Computed values

At the r2SCAN level, Si at the Ge position (Si_Ge) in skutterudite SrPt₄Ge₁₂ (doped with 4.17% silicon) shows a density of states within about 0.4 eV of the Fermi level of 0.474 states/eV per atom.
At the rVV10 level, Bi at the Te position (Bi_Te) in HfTiSe₃Te (P3m1, trigonal) (substituted fraction x = 1/4) shows a density of states within about 0.4 eV of the Fermi level of 0.469 states/eV per atom.
At the LAK level, a neutral native Pt interstitial (Ptᵢ) in SrMg₂PtGe (I4mm, tetragonal) (periodic cell with 25 atoms) shows a density of states within about 0.4 eV of the Fermi level of 0.405 states/eV per atom.
At the r2SCAN+SOC level, Nb₃MoN₄ (P6̄m2, hexagonal) shows a density of states within about 0.4 eV of the Fermi level of 0.318 states/eV per atom.
At the PBEsol level, ScCo2Zn (Cmcm) shows a density of states within about 0.4 eV of the Fermi level of 1.096 states/eV per atom, a shear modulus (Hill average) of 64.84 GPa, a Young's modulus (Hill average) of 170.1 GPa, a largest spin moment on one atom of 0.000 μB, a Poisson's ratio (Hill average) of 0.312 and a longitudinal speed of sound in a polycrystal of 5.643 km/s.
According to r2SCAN, Ge substituting for Al in FeCoAl2 (P4/mmm) (1 in 16) has a density of states within about 0.4 eV of the Fermi level of 0.612 states/eV per atom, a spin polarisation near the Fermi level of -25.99 %, a net spin moment of the cell of 1.609 μB and a largest spin moment on one atom of 1.151 μB.
At the HSE06 level, Ca₃Pt₈In (R3m, rhombohedral) shows a density of states within about 0.4 eV of the Fermi level of 0.383 states/eV per atom.
According to LDA, ordered PtSe₁.₈Te₀.₂ (P3m1, trigonal) has a density of states within about 0.4 eV of the Fermi level of 0.305 states/eV per atom.
According to PBEsol, a neutral missing Mo atom (Va_Mo) (site 1 of 5) in Ti₂VMo₅N₄ (Pmm2, orthorhombic) (periodic cell with 24 atoms) has a density of states within about 0.4 eV of the Fermi level of 0.619 states/eV per atom.
According to SG4, A15 Nb₃Si (Pm3̄n, cubic) has a density of states within about 0.4 eV of the Fermi level of 1.066 states/eV per atom.
At the BEEF-vdW level, Nb at the Ti position (Nb_Ti) in perovskite Ti₃AlC (substituted fraction x = 1/24) shows a density of states within about 0.4 eV of the Fermi level of 0.733 states/eV per atom.
According to r2SCAN, P at the C position (P_C) (next to 3 Mo and 3 Ta) in Ta₂Mo₅C₃N₄ (P6̄m2, hexagonal) (doped with 8.33% phosphorus) has a density of states within about 0.4 eV of the Fermi level of 0.403 states/eV per atom.
According to PBEsol, a neutral missing Pt atom (v_Pt) (site 3 of 4) in Hf₂Pt₉Bi (P4/mmm, tetragonal) (periodic cell with 24 atoms) has a density of states within about 0.4 eV of the Fermi level of 0.427 states/eV per atom.
According to HSE12, Nb₂Ni₂GeSi (Pmc2₁, orthorhombic) has a density of states within about 0.4 eV of the Fermi level of 0.363 states/eV per atom.
At the r2SCAN level, V substituting for Ga in Ti2GaN (P63/mmc) (1 in 8) shows a density of states within about 0.4 eV of the Fermi level of 0.439 states/eV per atom, a spin polarisation near the Fermi level of -2.16 %, a net spin moment of the cell of 2.433 μB and a largest spin moment on one atom of 2.166 μB.
At the rev-vdW-DF2 level, Pd₅Sn (Cmmm, orthorhombic) shows a density of states within about 0.4 eV of the Fermi level of 0.761 states/eV per atom.
At the r2SCAN level, PtNi₂B (Cmcm, orthorhombic) shows a density of states within about 0.4 eV of the Fermi level of 0.658 states/eV per atom, a shear modulus (Hill average) of 66.49 GPa, a Young's modulus (Hill average) of 182.9 GPa, a Poisson's ratio (Hill average) of 0.375, a longitudinal speed of sound in a polycrystal of 5.090 km/s and a transverse speed of sound in a polycrystal of 2.274 km/s.
At the r2SCAN level, a neutral missing Ta atom (v_Ta) in TaCuGe₂ (P4/nmm, tetragonal) (periodic cell with 32 atoms) shows a density of states within about 0.4 eV of the Fermi level of 0.251 states/eV per atom.
According to LDA, Ca₄Sn₂N (I4₁/amd, tetragonal) has a density of states within about 0.4 eV of the Fermi level of 0.468 states/eV per atom.
At the PBEsol level, Nb₃Mo₂CrC₂N₄ (Cm, monoclinic) shows a density of states within about 0.4 eV of the Fermi level of 0.363 states/eV per atom.
According to PBEsol, a neutral Zn antisite on the Ga site (Zn_Ga) in Mg₁₀Zn₃Ga₃ (P6̄2m, hexagonal) (periodic cell with 32 atoms) has a density of states within about 0.4 eV of the Fermi level of 0.376 states/eV per atom.
At the LDA level, Y₄BSeS₂ (Cmmm, orthorhombic) shows a density of states within about 0.4 eV of the Fermi level of 0.302 states/eV per atom.
According to optB88-vdW, Al at the Ge position (Al_Ge) (6-fold site) in Ca₃Mg₄Ge₄ (C2/m, monoclinic) (substituted fraction x = 1/12) has a density of states within about 0.4 eV of the Fermi level of 0.206 states/eV per atom.
According to LDA, a neutral Nb antisite on the Ti site (Nb_Ti) (site 3 of 3) in Ti₃NbAl₂C₂ (P3m1, trigonal) (periodic cell with 32 atoms) has a density of states within about 0.4 eV of the Fermi level of 0.368 states/eV per atom.
According to r2SCAN, a neutral Al vacancy (next to 6 Al, 4 Ir and 4 Pt) in Ir2PtNiAl4 (P4mm) (32-atom cell) has a density of states within about 0.4 eV of the Fermi level of 0.318 states/eV per atom.
According to HSE06, Cd at the Al position (Cd_Al) in ZrRuAl (P31m, trigonal) (substituted fraction x = 1/9) has a density of states within about 0.4 eV of the Fermi level of 0.559 states/eV per atom.
At the vdW-DF2 level, ordered Mo₀.₇₅W₀.₂₅Pt (Fmm2, orthorhombic) shows a density of states within about 0.4 eV of the Fermi level of 0.781 states/eV per atom and an energy of mixing from MoPt and WPt in the Pmma structure of -2.128 meV/atom.
According to HSE06, vanadium at the Nb position (14-fold site) in Nb₆CP₂ (C2/m, monoclinic) (substituted fraction x = 1/18) has a density of states within about 0.4 eV of the Fermi level of 0.360 states/eV per atom.
At the PBEsol level, Ir at the Ge position (Ir_Ge) in Fe₃Ge (Pm3̄m, cubic) (substituted fraction x = 1/8) shows a density of states within about 0.4 eV of the Fermi level of 0.930 states/eV per atom, a spin polarisation near the Fermi level of -27.93 %, a net spin moment of the cell of 51.16 μB and a largest spin moment on one atom of 2.228 μB.
According to PBEsol, a neutral missing Pt atom (v_Pt) (site 3 of 4) in Zr₂FePt₉ (P4/mmm, tetragonal) (periodic cell with 24 atoms) (remark: not the ground state) has a density of states within about 0.4 eV of the Fermi level of 0.639 states/eV per atom, a spin polarisation near the Fermi level of -27.39 %, a net spin moment of the cell of 9.701 μB and a largest spin moment on one atom of 3.442 μB.
According to LDA, Ni at the Ru position (Ni_Ru) in B2 TiRu (substituted fraction x = 1/16) has a density of states within about 0.4 eV of the Fermi level of 0.432 states/eV per atom.
At the r2SCAN level, Fe at the Cu position (Fe_Cu) (site 1 of 2) in Cu₃SbS₄ (Pmn2₁, orthorhombic) (substituted fraction x = 1/12) shows a density of states within about 0.4 eV of the Fermi level of 0.378 states/eV per atom, a spin polarisation near the Fermi level of 2.75 %, a net spin moment of the cell of 3.379 μB and a largest spin moment on one atom of 3.284 μB.